formula; case; functional; remark; O 1s XPS binding energy shift (initial-state approximation) referenced to the mean of all O sites in the defect-free film [eV]; initial-state O 1s core-level binding energy shift relative to the same atom in the defect-free structure [eV]
non-crystalline In–Ga–Zn oxide with [In]:[Ga]:[Zn] = 1:4:1; "O atom (bonded to 3 Ga; 2.56 Å from the defect) at an O vacancy holding one H (charge +1; as H on metal; the missing O was bonded to 1 In, 1 Ga and 1 Zn; nearest metals Ga at 2.1 Å, Zn at 2.1 Å, In at 2.7 Å, Ga at 2.7 Å and Zn at 3.1 Å)"; r²SCAN; "not checked against measurements; a learned potential made the glass; without the cell's charged background, about 0.2 eV higher per unit of positive charge; with the core hole its sign may differ"; -0.03; 0.00
amorphous In-Zn oxide (In:Zn = 2:1); "O atom (bonded to 3 In and 1 Zn; 3.00 Å from the defect) at interstitial H (charge -1; as H on metal; nearest metals In at 1.8 Å, In at 1.8 Å, In at 3.2 Å, In at 3.5 Å and In at 3.6 Å)"; r²SCAN; "not checked against measurements; a learned potential made the glass; usually not the lowest form at this charge; includes a lasting rearrangement of the glass; without the cell's charged background, about 0.2 eV higher per unit of positive charge; with the core hole its sign may differ"; -0.14; 0.07
amorphous In-Ga-Zn oxide (In:Ga:Zn = 2:3:1); "O atom (bonded to 1 In, 2 Ga and 1 Zn; 2.41 Å from the defect) at an O vacancy holding two H (charge 0; as two H on metals; the missing O was bonded to 1 In and 2 Ga; nearest metals Ga at 1.8 Å, In at 2.2 Å, Ga at 2.4 Å, Ga at 3.4 Å and Ga at 3.8 Å)"; r²SCAN; "not checked against measurements; a learned potential made the glass; with the core hole its sign may differ"; 1.41; 0.32
a-In-Ga-O (cation ratio In:Ga = 2:1); "O atom (bonded to 2 In and 1 Ga; 2.84 Å from the defect) at interstitial H (charge -1; as a hydroxyl; nearest metals Ga at 2.5 Å, In at 2.6 Å, In at 2.7 Å, Ga at 2.8 Å and In at 3.5 Å)"; r²SCAN; "not checked against measurements; a learned potential made the glass; it may ionize in a larger cell; metals trap two of the electrons, and in HSE06 such forms are almost never as stable as charge +1; without the cell's charged background, about 0.2 eV higher per unit of positive charge; with the core hole its sign may differ"; -0.79; -0.32
amorphous In2O3; "O atom (bonded to 3 In; 3.61 Å from the defect) at interstitial H (charge -1; as H on metal; nearest metals In at 1.7 Å, In at 3.1 Å, In at 3.1 Å, In at 3.2 Å and In at 3.5 Å)"; r²SCAN; "not checked against measurements; a learned potential made the glass; usually not the lowest form at this charge; includes a lasting rearrangement of the glass; without the cell's charged background, about 0.2 eV higher per unit of positive charge; with the core hole its sign may differ"; -0.19; -0.08
amorphous Ga-Zn oxide (Ga:Zn = 1:2); "O atom (bonded to 1 Ga and 3 Zn; 3.63 Å from the defect) at an O vacancy with one H 3.9 Å away (charge -1; as H on metal; the missing O was bonded to 4 Zn; the metals nearest to the vacant site are Zn at 1.6 Å, Zn at 1.8 Å, Zn at 1.9 Å, Zn at 2.1 Å and Zn at 2.9 Å)"; r²SCAN; "not checked against measurements; a learned potential made the glass; it may ionize in a larger cell; metals trap two of the electrons, and in HSE06 such forms are almost never as stable as charge +1; without the cell's charged background, about 0.2 eV higher per unit of positive charge; with the core hole its sign may differ"; 0.25; -0.23
non-crystalline In–Ga–Zn oxide with [In]:[Ga]:[Zn] = 1:3:6; "O atom (bonded to 1 Ga and 3 Zn; 2.58 Å from the defect) at interstitial H (charge -1; as H on metal; nearest metals Zn at 1.7 Å, Zn at 1.9 Å, Zn at 2.0 Å, Zn at 3.1 Å and Zn at 3.4 Å)"; r²SCAN; "not checked against measurements; a learned potential made the glass; usually not the lowest form at this charge; includes a lasting rearrangement of the glass; without the cell's charged background, about 0.2 eV higher per unit of positive charge; with the core hole its sign may differ"; -0.18; 0.25
non-crystalline In–Ga–Zn oxide with [In]:[Ga]:[Zn] = 1:2:1; "O atom (bonded to 1 In and 2 Ga; 3.63 Å from the defect) at interstitial H (charge +1; as a hydroxyl; nearest metals Ga at 2.3 Å, Ga at 2.6 Å, In at 2.7 Å, Ga at 2.8 Å and In at 3.0 Å)"; r²SCAN; "not checked against measurements; a learned potential made the glass; without the cell's charged background, about 0.2 eV higher per unit of positive charge; with the core hole its sign may differ"; -0.06; 0.10
a-Ga-Zn-O (cation ratio Ga:Zn = 2:1); "O atom (of a hydroxyl; neighbours Ga at 1.89 Å (which has 4 O), Zn at 2.15 Å (4 O), Zn at 2.15 Å (5 O); H at 0.977 Å; 0.98 Å from the defect) at interstitial H (charge +1; as a hydroxyl; nearest metals Ga at 2.3 Å, Zn at 2.6 Å, Zn at 2.6 Å, Ga at 3.1 Å and Zn at 3.1 Å)"; r²SCAN; "not checked against measurements; a learned potential made the glass; without the cell's charged background, about 0.2 eV higher per unit of positive charge; with the core hole its sign may differ"; 1.22; 1.86
Ga2O3 in the amorphous phase; "O atom (bonded to 3 Ga; 2.28 Å from the defect) at interstitial H (charge -1; as a hydroxyl; nearest metals Ga at 2.3 Å, Ga at 2.3 Å, Ga at 2.4 Å, Ga at 2.5 Å and Ga at 2.9 Å)"; r²SCAN; "not checked against measurements; a learned potential made the glass; metals trap two of the electrons; includes a lasting rearrangement of the glass; without the cell's charged background, about 0.2 eV higher per unit of positive charge; with the core hole its sign may differ"; 0.44; 0.04
a-Ga-Zn-O (cation ratio Ga:Zn = 1:1); "O atom (bonded to 1 Ga and 2 Zn; 2.19 Å from the defect) at interstitial H (charge -1; as a hydroxyl; nearest metals Zn at 2.4 Å, Zn at 2.4 Å, Zn at 2.6 Å, Zn at 2.7 Å and Zn at 3.2 Å)"; r²SCAN; "not checked against measurements; a learned potential made the glass; metals trap two of the electrons; includes a lasting rearrangement of the glass; without the cell's charged background, about 0.2 eV higher per unit of positive charge; with the core hole its sign may differ"; -0.25; 0.31
a-Ga-Zn-O (cation ratio Ga:Zn = 5:1); "O atom (bonded to 2 Ga and 1 Zn; 3.62 Å from the defect) at an O vacancy (charge 0; the missing O was bonded to 3 Ga; nearest metals Ga at 1.6 Å, Ga at 1.6 Å, Ga at 2.9 Å, Zn at 3.7 Å and Ga at 3.7 Å)"; r²SCAN; "not checked against measurements; a learned potential made the glass; with the core hole its sign may differ"; -0.36; -0.17